{"compound": "Hf5N6Sc", "space_group": "No. 12", "system": "Cl interstitial", "method": "r2SCAN", "change of the cell's net moment with one Cl atom added [μB]": 0.00}
{"compound": "(111) BiMn15Ni16 surface", "space_group": "No. 225", "method": "r2SCAN", "surface energy [J/m2]": 1.8}
{"compound": "(20-1) AlN3Zr6 surface", "space_group": "No. 11", "method": "r2SCAN", "work function [eV]": 4.0}
{"compound": "Cu2CdGeSe3S", "space_group": "Cm", "method": "r2SCAN+rVV10", "magnetic moment [μB/atom]": 0.0}